First-principles data

We ran r²SCAN on Ca2GePt4Sb3 (P-4m2) and found that its Ca 3d partial density of states at the Fermi level per eV per Ca atom is 0.34, its Pt 5d partial density of states at the Fermi level per eV per Pt atom is 0.38, its Ge 4s partial density of states at the Fermi level per eV per Ge atom is 0.17, its Ge 4p partial density of states at the Fermi level per eV per Ge atom is 0.32, its Sb 5s partial density of states at the Fermi level per eV per Sb atom is 0.070 and its Sb 5p partial density of states at the Fermi level per eV per Sb atom is 0.50.

We ran r²SCAN on LaIrSi3 (lanthanum iridium silicide) (I4mm) and found that its density of states at the Fermi energy including spin-orbit interaction is 0.29 per eV per atom and its binding energy per atom relative to free atoms (SOC included) is 5.73 eV atom⁻¹.

When MgCdTe2 (Pm) is calculated with r²SCAN+rVV10, the DOS effective mass md* of the conduction band is 0.16 m0, the effective density of states in the conduction band at 300 K is 1.6e+18 per cm³, the CB1–CB2 separation is 0.66 eV, the hole mass is 0.69 m0, the hole density-of-states effective mass is 1.1 m0 and the hole effective density of states (Nv) at 300 K is 2.8e+19 per cm³.

When SmN (samarium nitride) (Fm-3m) is calculated with r²SCAN, the G-modulus is 114 GPa, the Young's modulus of elasticity is 275 GPa, the Poisson coefficient is 0.21, the density is 8.46 g/cm³, the bulk modulus is 158 GPa and the AU is 0.01. Measurements on it find a density of 8.5 g/cm³ (cubic, theoretical (fully dense) density).

We ran r²SCAN+rVV10 on As4Ba3Si2 (C2/c) and found that its elastic modulus c44 is 16.7 GPa, its elastic modulus c55 is 18.7 GPa, its elastic modulus c66 is 41.6 GPa, its elastic modulus c15 is 1.8 GPa, its elastic modulus c25 is -2.3 GPa and its elastic modulus c35 is 5.5 GPa.

We ran r²SCAN+rVV10 on RbPaSe2 (rubidium protactinium selenide) (R-3m) and found that its density of states at the Fermi energy including spin-orbit interaction is 0.55 per eV per atom.

When CrV3S8 (chromium vanadium sulfide) (P-6m2) is calculated with r²SCAN+rVV10, the avg. Bader charge (Cr) is 1.25 e, the avg. Bader charge (V) is 1.50 e and the avg. Bader charge (S) is -0.72 e.

When FrTl2NbS4 (I-42m) is calculated with r²SCAN+SOC, the spin splitting of the valence band is 4 meV, the valence-band spin-splitting coefficient α is 0.22 eV Å and the conduction-band spin splitting Δc is 280 meV.

When Ba3La3MgSe8 (barium lanthanum magnesium selenide) (R-3m) is calculated with r²SCAN+rVV10, the mean ε2 over 800–2500 nm (interband only, no Drude term) is 0.29.

We ran r²SCAN on the Sr-Mg-Ag compound Sr6MgAg5 (Immm) and found that its ratio of absorption cross-section to particle volume for a small sphere suspended in water at wavelengths of 400 to 700 nm is 32 μm²/μm³ and its ratio of absorption cross-section to particle volume for a small sphere suspended in water at wavelengths of 700 to 1350 nm is 14 μm²/μm³.

When the Ti-Ta-Rh compound Ti2TaRh (P4/mmm) is calculated with r²SCAN, the density of states at the Fermi energy including spin-orbit interaction is 0.87 per eV per atom and the binding energy per atom relative to free atoms (SOC included) is 5.98 eV atom⁻¹.

When La8ZnBi5 (I-4) is calculated with r²SCAN+rVV10, the elastic modulus c16 is 0.2 GPa.

We ran r²SCAN on the Ca-Pt-Ag compound Ca2Pt2Ag (Immm) and found that its Vzz at the Ca nucleus is -2.46 ×10²¹ V/m², its EFG asymmetry parameter η at the Ca site is 0.83, its modulus of the calcium nuclear quadrupole coupling e²Qq/h is 2.43 MHz, its highest Ca NQR frequency is 0.482 MHz, its Vzz at the Ag nucleus is 13.7 ×10²¹ V/m² and its EFG asymmetry parameter η at the Ag site is 0.80.

We ran r²SCAN on the Pt-Cu-Al compound Pt2CuAl (I4/mmm) and found that its E_form is -0.76 eV atom⁻¹.

We ran r²SCAN on Mg3Al (I4/mmm) and found that its real part of the dielectric constant at a wavelength of 633 nm is -33 and its imaginary part of the dielectric function at 633 nm is 16.

We ran r²SCAN on the Ho-Pd-Ga compound HoPdGa (Pnma) and found that its G-modulus is 27.3 GPa, its Young's modulus of elasticity is 75.4 GPa, its Poisson coefficient is 0.38, its density is 9.84 g/cm³, its bulk modulus is 106 GPa and its AU is 1.4.